DFT results

Task: estimate the HSE06 ΔSCF result for an O atom (bonded to 4 Hf at 2.12 to 2.31 Å; 2.5 Å from the defect's centre; 5.2 Å into the monoclinic HfO2 from the interface) at an O vacancy (charge 0; 5.9 Å into the monoclinic HfO2 from the interface) in a stack of monoclinic HfO2(001) on amorphous SiO2 (remark: atoms' shifts narrowly missed their lab check; one small model of the interface).
Answer: core-level O 1s binding-energy shift (relative to the mean line inside the monoclinic HfO2 without the defect) 0.40 eV

Q: What does LAK ΔSCF on r2SCAN geometries give for an O atom (of a hydroxyl; neighbours Zn at 1.98 Å (which has 3 O), Zn at 2.01 Å (4 O), Zn at 2.15 Å (5 O); H at 1.002 Å; 1.0 Å from the defect) at interstitial H (charge -1; as a hydroxyl; nearest metals Zn at 2.3 Å, Zn at 2.7 Å, Zn at 2.7 Å, Ga at 2.8 Å and In at 2.8 Å) in amorphous In-Ga-Zn oxide (In:Ga:Zn = 1:1:4) (remark: a learned potential made the glass; metals trap two of the electrons, and in HSE06 such forms are almost never as stable as charge +1; includes a lasting rearrangement of the glass; without the cell's charged background, about 0.2 eV higher per unit of positive charge)?
A: The core-level O 1s binding-energy shift (relative to its element's mean in the defect-free film) is 0.94 eV.

Q: What does PBEsol ΔSCF on HSE06 geometries give for an O atom (bonded to 3 Zr at 2.04 to 2.30 Å; 1.7 Å from the defect's centre; 5.6 Å into the amorphous ZrO2 from the interface) at an O vacancy (charge +2; 5.6 Å into the amorphous ZrO2 from the interface) in a stack of amorphous ZrO₂ on an amorphous Al₂O₃ substrate (remark: atoms' shifts narrowly missed their lab check; one small model of the interface; includes a wider rearrangement of the stack)?
A: The core-level O 1s binding-energy shift (relative to the same atom without the defect) is -0.25 eV, the initial-state part of the O 1s shift (relative to the same atom without the defect) is -0.05 eV and the final-state (screening) part of the O 1s shift (relative to the same atom without the defect) is -0.20 eV.

Task: estimate the LAK ΔSCF on r2SCAN geometries result for an O atom (bonded to 4 Hf at 2.09 to 2.49 Å; 3.9 Å from the defect's centre; 4.2 Å into the amorphous HfO2 from the electrode's outer plane) at interstitial O (1.2 Å outside the electrode's outer plane) in a stack of metal-insulator-metal stack (amorphous HfO₂, Ti₃AlC(001) electrodes) (remark: atoms' shifts narrowly missed their lab check; one small model of the interface; includes a wider rearrangement of the stack; the stack's own moments are left out; the shift's zero is unsure by a few tenths of an eV).
Answer: core-level O 1s binding-energy shift (relative to the mean line 3 to 5.5 Å from the metal in the amorphous HfO2 without the defect) 0.16 eV